| Compound | Space group | Method | Equilibrium volume predicted by a machine-learned interatomic potential [Å³/atom] | MLIP formation energy (MLIP-relaxed structures) [eV atom⁻¹] | Energy relative to competing phases from a machine-learning potential at its own optimized geometries [meV/atom] |
|---|---|---|---|---|---|
| MnNi3P | P4/nmm | the learned potential PET-OMATPES, at its own relaxed structure and not DFT's | 11.42 | -0.369 | 101 |
| ZrBeZn | Immm | the learned potential PET-MAD, at its own relaxed structure and not DFT's | 15.27 | -0.287 | 25 |
| Ba3CrPaO7 | I4mm | the learned potential PET-OMATPES, at its own relaxed structure and not DFT's | 16.39 | -3.186 | 68 |
| Cs2PbNiCl6 | Fm-3m | the learned potential PET-OMATPES, at its own relaxed structure and not DFT's | 29.22 | -1.667 | 28 |
| Gd7Lu2O3N7 | R3m | the learned potential PET-OMATPES, at its own relaxed structure and not DFT's | 14.83 | -2.312 | 78 |
| LaNi2SbO6 | C2/m | the learned potential PET-OMATPES, at its own relaxed structure and not DFT's | 13.39 | -1.971 | 24 |
| TbHfNiSb4 | Pmm2 | the learned potential PET-OMat, at its own relaxed structure and not DFT's | 23.60 | -0.545 | 52 |
| NaV2SiO6 | C2 | the learned potential PET-OMATPES, at its own relaxed structure and not DFT's | 11.42 | -2.648 | 34 |
| UMoN2Br2 | Cmcm | the learned potential PET-OMATPES, at its own relaxed structure and not DFT's | 22.35 | -1.127 | 171 |
| TbTiNiSb4 | Pmm2 | the learned potential PET-OMat, at its own relaxed structure and not DFT's | 23.04 | -0.472 | 104 |
| Ti4Ni2Be3 | I4mm | the learned potential PET-OMATPES, at its own relaxed structure and not DFT's | 12.44 | -0.225 | 104 |
| TiTa4C3O | P-3m1 | the learned potential PET-MAD, at its own relaxed structure and not DFT's | 12.49 | -1.135 | 62 |
| ThCo3Pd2 | P6/mmm | the learned potential PET-OMATPES, at its own relaxed structure and not DFT's | 16.18 | -0.298 | 166 |
| Ti2MnN | Cmcm | the learned potential PET-OMATPES, at its own relaxed structure and not DFT's | 13.07 | -1.052 | 55 |
| Bi7O12 | R-3 | the learned potential PET-MAD, at its own relaxed structure and not DFT's | 15.81 | -1.176 | 30 |
| Mn4As2N | I4/mmm | the learned potential PET-OMATPES, at its own relaxed structure and not DFT's | 15.10 | -0.440 | 60 |
| Cs6Fe2Ge5Sb7 | P3m1 | the learned potential PET-OMATPES, at its own relaxed structure and not DFT's | 34.26 | -0.257 | 123 |
| K2CuAuS4 | Amm2 | the learned potential PET-MAD, at its own relaxed structure and not DFT's | 30.31 | -0.645 | 83 |
| ThAuGa | F-43m | the learned potential PET-MAD, at its own relaxed structure and not DFT's | 25.11 | -0.708 | 113 |
| BaMg2F6 | P63/mcm | the learned potential PET-MAD, at its own relaxed structure and not DFT's | 14.87 | -3.961 | 28 |
| Ba7CoN2 | P4/mmm | the learned potential PET-OMat, at its own relaxed structure and not DFT's | 41.04 | -0.154 | 87 |
| Ni8Ru6Be15 | Fm-3m | the learned potential PET-OMATPES, at its own relaxed structure and not DFT's | 9.38 | -0.328 | 102 |
| BaAgSb2 | P4/nmm | the learned potential PET-MAD, at its own relaxed structure and not DFT's | 30.54 | -0.647 | 62 |
| Zr7V2Fe2Al8 | Amm2 | the learned potential PET-OMATPES, at its own relaxed structure and not DFT's | 17.54 | -0.397 | 66 |
| Tl2RhI5 | P-1 | the learned potential PET-MAD, at its own relaxed structure and not DFT's | 38.48 | -0.515 | 55 |
| MnV2O7 | C2 | the learned potential PET-OMATPES, at its own relaxed structure and not DFT's | 12.40 | -2.254 | 16 |
| Cs2Mn3F12 | Cm | the learned potential PET-OMATPES, at its own relaxed structure and not DFT's | 18.61 | -2.915 | 31 |